Task: estimate the PBEsol result for FeSiZn$_2$ (Fm$\bar{3}$m) (at 12 GPa).
Answer: net magnetic moment 0.35 μB/atom

Q: What does r2SCAN give for chromium nitride (I4/mmm)?
A: The net magnetic moment is 0.00 μB/atom.

Q: What does PBE give for lithium hexafluoromanganate(IV) (P$\bar{3}$1c) (+1.5% uniaxial strain along [0001])?
A: The net magnetic moment is 0.33 μB/atom.

Q: What does PBEsol give for TiBiFe2O6 (R3) (at 1.5 GPa) (remark: not the ground state)?
A: The net magnetic moment is 0.90 μB/atom.

Task: estimate the rev-vdW-DF2 result for Fe$_4$HfSc (F$\bar{4}$3m).
Answer: net magnetic moment 0.94 μB/atom

Task: estimate the PBEsol result for Co3Au3Sn2 (Pmm2) (on the lattice of Co3Cu3Sn2).
Answer: net magnetic moment 0.03 μB/atom

Task: estimate the PBE+U result for Mn$_2$O$_{15}$Sr$_5$V$_3$ (P$\bar{3}$m1).
Answer: net magnetic moment 0.36 μB/atom

Task: estimate the r2SCAN result for Ag$_2$CrO$_4$Ti (Imma).
Answer: net magnetic moment 0.00 μB/atom

Task: estimate the r2SCAN result for CoCu$_2$O$_5$Sr$_2$ (C2).
Answer: net magnetic moment 0.39 μB/atom

Task: estimate the PBEsol result for RuS$_3$Sr (Imma).
Answer: net magnetic moment 0.32 μB/atom

Q: What does PBE give for O$_4$VW (Pmn2$_1$) (+3% biaxial strain in the (010) plane)?
A: The net magnetic moment is 0.31 μB/atom.

Q: What does r²SCAN+rVV10 give for MnRh (Pm$\bar{3}$m)?
A: The net magnetic moment is 2.09 μB/atom.

Q: What does PBE give for Fe$_6$Si$_6$Zr (Cmmm) (remark: doubtful)?
A: The net magnetic moment is 0.00 μB/atom.

Q: What does PBE give for fcc cobalt?
A: The net magnetic moment is 1.60 μB/atom.
In the lab, it shows a saturation moment per atom of 1.7 μB (fcc, bulk phase value).

Task: estimate the SCAN result for IrCo (R-3m) (-2.4% biaxial strain in the (0001) plane).
Answer: net magnetic moment 0.00 μB/atom

Task: estimate the r2SCAN result for O$_8$VWZr$_2$ (Cmmm).
Answer: net magnetic moment 0.25 μB/atom

Q: What does PBE give for Fe3AsO7 (R3m) (spins alternating (0001) planes)?
A: The net magnetic moment is 0.00 μB/atom.

Task: estimate the SCAN result for C$_2$Cr (P6/mmm) (on the lattice of CrB2).
Answer: net magnetic moment 0.76 μB/atom

Task: estimate the LDA result for FeNbTe$_4$ (P2/m).
Answer: net magnetic moment 0.14 μB/atom

Task: estimate the LDA result for CuO$_2$Zn (Ima2).
Answer: net magnetic moment 0.04 μB/atom

Q: What does r2SCAN give for AgPrScZn (P4mm)?
A: The net magnetic moment is 0.65 μB/atom.

Task: estimate the r2SCAN result for Co$_2$NiTi (P4/mmm) (+1.6% biaxial strain in the (100) plane) (remark: doubtful).
Answer: net magnetic moment 0.45 μB/atom

Task: estimate the PBE result for chromium disilicide (Fm$\bar{3}$m).
Answer: net magnetic moment 0.88 μB/atom

Task: estimate the PBE result for CrFeLa$_2$O$_6$ (P4/mmm) (remark: not the ground state).
Answer: net magnetic moment 0.60 μB/atom